{"compound": "Al(CH₃)₂Cl adsorbed on Al/Ni-terminated NiAl(110) precovered with 2.4 dmap per nm²", "system": "1.64 nm² cell, dmap: 1-dimethylamino-2-propoxide", "method": "rev-vdW-DF2", "remark": "the layer has a lower arrangement that the search missed", "shortest bond from adsorbate Al to surface Ni [Å]": 2.48, "shortest bond from adsorbate Al to surface Al [Å]": 3.08, "shortest bond from adsorbate Cl to surface Al [Å]": 2.42, "longest Al-C bond length within the adsorbate [Å]": 2.02, "Al-Cl bond length within the adsorbate [Å]": 2.39}